First-principles data

Compound	Theory	Remark	Adatom hop rate per path along the easy diffusion direction at 25 °C [s⁻¹]	Adatom hop rate per path along the easy diffusion direction at 100 °C [s⁻¹]	Adatom hop rate per path along the easy diffusion direction at 250 °C [s⁻¹]
single sulfur atom on the (111) face of copper	transition-state theory on r2SCAN+rVV10	this method missed its lab check on barriers	9.2e+09	3.2e+10	1.3e+11